Q: What does r²SCAN give for the Hf_{Al} defect in 2H-aluminum nitride (spin magnetic moments of 0 and 1 μB in charge states +1 and 0, respectively) (remark: such values missed their lab check)?
A: The structural relaxation energy of the q = +1 state from the atomic positions of the q = 0 state is 1.08 eV, the mean number of phonons emitted (Huang–Rhys factor) on relaxing in charge state +1 from the charge 0 geometry is 24, the effective vibrational energy ħΩ of the charge +1 state along the +1/0 configuration coordinate is 40 meV, the structural relaxation energy of the q = 0 state from the atomic positions of the q = +1 state is 0.80 eV, the mean number of phonons emitted (Huang–Rhys factor) on relaxing in charge state 0 from the charge +1 geometry is 18 and the effective vibrational energy ħΩ of the charge 0 state along the +1/0 configuration coordinate is 38 meV.

Task: estimate the DD-r2SCAN result for Ge_{Si}–Vac_{Si} in 4H-silicon carbide (on two quasi-cubic Si lattice sites, total spin moment 2 μB in the -2 charge state and 1 μB in the -3 charge state) (remark: the spin is unsure; the pair isn't bound at some charges; such values missed their lab check).
Answer: structural relaxation energy of the q = -2 state from the atomic positions of the q = -3 state 0.35 eV, mean number of phonons emitted (Huang–Rhys factor) on relaxing in charge state -2 from the charge -3 geometry 4.8, effective vibrational energy ħΩ of the charge -2 state along the -2/-3 configuration coordinate 65 meV, structural relaxation energy of the q = -3 state from the atomic positions of the q = -2 state 0.38 eV, mean number of phonons emitted (Huang–Rhys factor) on relaxing in charge state -3 from the charge -2 geometry 5.0 and effective vibrational energy ħΩ of the charge -3 state along the -2/-3 configuration coordinate 69 meV

Q: What does HISS give for Si_{Hf}–Si_{Hf} in m-hafnium oxide (total spin moment of 0 μB in the -2 charge state and 1 μB in the -3 charge state, with a metastable structure in the -2 charge state) (remark: a lower electronic state was found; one charge is never the lowest (negative U); the pair isn't bound at some charges; from an extrapolated curve; such values missed their lab check)?
A: The structural relaxation energy of the q = -3 state from the atomic positions of the q = -2 state is 3.37 eV.